1. Hf₃Co₂NiSi₃ (space group P3m1): r²SCAN N(E) within ~0.4 eV of E_F 0.402 states/eV per atom
2. Fe₄PdNi₇ (space group P1̄): HSE N(E) within ~0.4 eV of E_F 0.317 states/eV per atom, spin polarisation near the Fermi level -37.14 %, maximum local spin moment 3.376 μ_B
3. Y₃Au₅ (space group P6̄2m): PET-OMAD-S (machine-learned potential) elastic stiffness coefficient c44 44.82 GPa, Poisson's ratio (Voigt–Reuss–Hill average) 0.322, longitudinal sound speed in the polycrystalline material 3.594 km/s, v_t (polycrystal) 1.843 km/s, Debye temperature Θ_D from the average sound velocity 221.4 K
4. Pb₂Sn₂Se₃Te (space group Pmmm): CAM-B3LYP (remark: doubtful) calculated largest energy gap near the Fermi level 1.630 eV, calculated energy of the lowest unoccupied state relative to the highest occupied state 1.630 eV
5. Cs₂RbFeF₆ (space group Fm3̄m), neutral interstitial Li atom (Liᵢ), 30-atom supercell: r²SCAN+rVV10 calculated largest energy gap near the Fermi level 2.246 eV, calculated energy of the lowest unoccupied state relative to the highest occupied state 0.000 eV
6. (100)-oriented MnRu₃ surface (space group Pmmn), film 8.3 angstroms in thickness: r²SCAN (remark: doubtful) specific surface energy 1.66 J m-2
7. BaLa2Pt (space group R-3m), (11-20) surface, 10.6 Å film: HSE N(E) within ~0.2 eV of E_F 1.244 states/eV per atom
8. Cu₃AuIn₅Sn₃ (space group Cm): HSE E_form -0.07 eV/atom
9. In₅Ga₃Te₈ (space group I4/mmm), neutral In vacancy (VIn) (site 1 of 2), 32-atom supercell: MS-B86bl N(E) within ~0.4 eV of E_F 0.379 states/eV per atom
10. Ga₆AlN₇ (space group R3m), Ge substitutional on Ga (GeGa) (site 5 of 6), 5.56% Ge substitution: rev-vdW-DF2 calculated largest energy gap near the Fermi level 1.568 eV, calculated energy of the lowest unoccupied state relative to the highest occupied state 0.000 eV
11. ZrSnTe4 (space group Imma), (110) surface, 14.0 Å film: r²SCAN+SOC E_vac − E_CBM 5.36 eV
12. TiC (space group P6₃/mmc): r²SCAN N(E) within ~0.4 eV of E_F 0.224 states/eV per atom
13. (010)-oriented KSr₂RuO₅ surface (space group Immm), film 12.2 angstroms in thickness: r²SCAN (remark: not the ground state) mean NN distance 2.128 angstrom, extent of the slab's atomic coordinates along the surface normal 11.54 angstrom, shortest interatomic contact 1.883 angstrom
14. Ti2TaNbAl11Hg (space group P4/mmm): r²SCAN lattice parameter a 3.881 angstrom, unit-cell edge length c 17.24 angstrom
15. MgHf₄InN₂ (space group P6̄m2): HSE calculated band gap E_g 0.00 eV
16. L12 Fe₃Al (space group Pm3̄m): HSE calculated band gap E_g 0.00 eV [experiment: Fe3Al (Fm-3m): band gap = 0 eV (metallic, no gap)]
17. PtAu₂ (space group P3̄m1), neutral interstitial C atom (Cᵢ), 27-atom supercell: GGA-PBEsol N(E) within ~0.4 eV of E_F 0.428 states/eV per atom
18. (112̄0)-oriented La₂RhSe surface (space group R3̄m), film 6.2 angstroms in thickness: HSEsol+SOC calculated band gap E_g 0.00 eV
19. Ba₂Ag₃PdZn₄ (space group C222): HSE calculated band gap E_g 0.00 eV
20. Zr₃InN (space group Cmcm), O substitutional on N (ON), 1 in every 6 substituted: HSE N(E) within ~0.4 eV of E_F 0.398 states/eV per atom
21. Pd₈In₂Bi (space group Cmmm), Cd substitutional on In (CdIn), 1 in every 6 substituted: HSE N(E) within ~0.4 eV of E_F 0.245 states/eV per atom
22. Sr4P2ClBr (space group P2/m), K substituting for Sr (next to 1 Br, 2 Cl and 3 P), 1 in 16: HSE calculated largest energy gap near the Fermi level 1.380 eV, calculated energy of the lowest unoccupied state relative to the highest occupied state 0.401 eV, M_tot per cell 1 μ_B, maximum local spin moment 0.335 μ_B
23. (100)-oriented Sc₂Zn surface (space group I4/mmm), film 8.1 angstroms in thickness: HISS (remark: doubtful: it includes the strain energy of another functional's geometry) specific surface energy 1.45 J m-2
24. CoB (space group Cmcm): HSEsol calculated band gap E_g 0.00 eV [experiment: CoB (Pnma): band gap = 0 eV (a metal, no gap)]